- GdCu2In, (110)-oriented film, roughly 9 Å in thickness, outermost Gd sites occupied by Ti: HSE06 hybrid DFT density of states within about 0.2 eV of the Fermi level 0.297 states/eV per atom, spin polarisation near the Fermi level -30.62 %, largest spin moment on one atom 7.093 μB
- YPt2Ga, (10-10)-oriented film, around 11 Å in thickness, indices relative to the ordered structure's axes: rev-vdW-DF2 density of states within about 0.2 eV of the Fermi level 0.484 states/eV per atom